{"compound": "tetragonal Ti2VB2", "space_group": "P4/mbm, #127", "system": "neutral He at an interstitial site, supercell of 30 atoms", "method": "r²SCAN", "electronic density of states near the Fermi level (within about 0.4 eV) [states/eV per atom]": 0.756}
{"compound": "orthorhombic Ti5C4N", "space_group": "Immm, #71", "method": "PBEsol", "formation enthalpy [eV per atom]": -1.1}
{"compound": "monoclinic PbGe2Br6", "space_group": "C2/m, #12", "system": "sheet, 2 layers thick", "method": "rVV10", "cleaving energy [J m-2]": 0.2}
{"compound": "monoclinic HgZnSSe", "space_group": "Cm, #8", "method": "Stillinger-Weber (force field)", "G_Hill [GPa]": 25.68, "modulus of elasticity (Hill average) [GPa]": 68.65, "polycrystalline Poisson's ratio ν (Hill average)": 0.337, "speed of sound (longitudinal, polycrystalline) [km/s]": 3.985, "polycrystalline transverse sound velocity [km/s]": 1.978, "Debye characteristic temperature from elastic data [K]": 229.6}
{"compound": "orthorhombic V5Cr", "space_group": "Cmmm, #65", "system": "(100) face, 10.4 Å thick", "method": "r²SCAN", "specific surface energy [J m-2]": 2.8}
{"compound": "hexagonal InSnSb", "space_group": "P63mc, #186", "method": "HSE06", "electronic density of states near the Fermi level (within about 0.4 eV) [states/eV per atom]": 0.353}
{"compound": "AuSn5P4", "space_group": "I4/mmm", "system": "(100) surface, 7.8 Å film", "method": "r²SCAN", "electronic density of states near the Fermi level (within about 0.2 eV) [states/eV per atom]": 0.351}
{"compound": "KNbO3", "space_group": "Pm-3m", "method": "HSE06+BSE", "lowest direct exciton binding energy [eV]": 0.359}
{"compound": "trigonal SrLaPt2As2", "space_group": "P-3m1, #164", "system": "(11-20) face, 6.4 Å thick", "method": "HSE06", "electronic density of states near the Fermi level (within about 0.2 eV) [states/eV per atom]": 0.617}
{"compound": "silicon-III", "system": "Ir substitutional, 1 out of 64", "method": "MS-B86bl", "remark": "doubtful: it includes the strain energy of another functional's geometry", "substitution energy E_sub [eV]": 0.1}
{"compound": "trigonal LiCrSe2", "space_group": "P-3m1, #164", "system": "(10-10) face, 9.5 Å thick", "method": "LDA+U", "ionization potential [eV]": 5.8}
{"compound": "tetragonal BeCdSn2As4", "space_group": "I-42m, #121", "system": "Mg replacing Be, 1 out of 5", "method": "HSE06", "computed largest spacing between adjacent energy levels near the Fermi level [eV]": 0.561, "computed E_LUMO − E_HOMO [eV]": 0.561}
{"compound": "cubic TiW7", "space_group": "Im-3m, #229", "system": "Zr replacing Ti, 1 out of 4", "method": "r²SCAN", "substitution energy E_sub [eV]": 0.9}
{"compound": "hexagonal YRuGa", "space_group": "P-6m2, #187", "method": "PBEsol", "electronic density of states near the Fermi level (within about 0.4 eV) [states/eV per atom]": 0.662}
{"compound": "AuAg2Sn", "space_group": "P4/mmm", "system": "neutral Ag vacancy, 32-atom cell", "method": "r²SCAN", "mean radial shift ⟨Δr⟩ of the defect's first neighbours (negative if inward) [angstrom]": -0.054, "greatest distance moved by any host atom [angstrom]": 0.099}
{"compound": "GaAlP2", "space_group": "P3m1", "method": "r²SCAN", "length of lattice vector a [angstrom]": 3.856, "cell length c [angstrom]": 25.38}
{"compound": "YMnNiGe2", "space_group": "I-4m2", "system": "(100) surface, 4.0 Å film", "method": "PBEsol", "work function Φ [eV]": 4.0}
{"compound": "monoclinic Sr3RhC3P2N", "space_group": "Pm, #6", "method": "N12", "formation enthalpy [eV per atom]": -0.2}
{"compound": "rhombohedral BaCu", "space_group": "R-3m, #166", "system": "Y replacing Ba, 1 out of 14", "method": "r²SCAN", "substitution energy E_sub [eV]": 0.2}
{"compound": "Mg2La", "space_group": "P63/mmc", "system": "neutral La-on-Mg antisite (site 2 of 2), 36-atom cell, La-rich", "method": "rMS-RPBEl", "remark": "doubtful: it includes the strain energy of another functional's geometry", "defect formation energy [eV]": 0.3}
{"compound": "orthorhombic Mg5ZnGa6", "space_group": "Immm, #71", "method": "GAM", "electronic density of states near the Fermi level (within about 0.4 eV) [states/eV per atom]": 0.361}
{"compound": "triclinic HfZrTa2W4C8", "space_group": "P-1, #2", "method": "r²SCAN", "formation enthalpy [eV per atom]": -0.4}
{"compound": "tetragonal Nb2CrRu", "space_group": "P4/mmm, #123", "system": "(110) face, 6.6 Å thick", "method": "PBEsol", "computed band gap [eV]": 0.0}
{"compound": "BaCa3O4", "space_group": "Pm-3m", "method": "r²SCAN", "G_Hill [GPa]": 59.86, "modulus of elasticity (Hill average) [GPa]": 149.5, "polycrystalline Poisson's ratio ν (Hill average)": 0.249, "speed of sound (longitudinal, polycrystalline) [km/s]": 6.565, "polycrystalline transverse sound velocity [km/s]": 3.797, "Debye characteristic temperature from elastic data [K]": 497.2}
{"compound": "monoclinic As4Te3S3", "space_group": "Cm, #8", "method": "rev-vdW-DF2", "mixing energy relative to As2Te3 and As2S3 in the C2/m structure [meV per atom]": 18.56}
{"compound": "hexagonal CaMg6Y2", "space_group": "P6/mmm, #191", "method": "PBEsol", "K0 [GPa]": 36}
{"compound": "CaO4", "space_group": "P2/m", "method": "PBEsol", "remark": "without LO-TO splitting", "maximum zone-center phonon frequency (no LO-TO splitting) [cm^-1]": 1434}
{"compound": "tetragonal LiFeCl4", "space_group": "I-4, #82", "method": "r²SCAN", "net magnetization [μ_B/atom]": 0.8}
{"compound": "monoclinic Pt2Se3Te", "space_group": "P2/m, #10", "method": "optB88-vdW", "electronic density of states near the Fermi level (within about 0.4 eV) [states/eV per atom]": 0.306}
{"compound": "tetragonal Rh2CoSb", "space_group": "I4/mmm, #139", "method": "LDA", "remark": "doubtful: it includes the strain energy of another functional's geometry", "formation enthalpy [eV per atom]": -0.1}
{"compound": "SrZnSb2", "space_group": "P4/nmm", "system": "K substituting for Sr, 1 in 8", "method": "r²SCAN", "electronic density of states near the Fermi level (within about 0.4 eV) [states/eV per atom]": 0.188}
{"compound": "tetragonal SrSc4Ni5", "space_group": "P4/mmm, #123", "method": "r²SCAN", "formation enthalpy [eV per atom]": -0.3}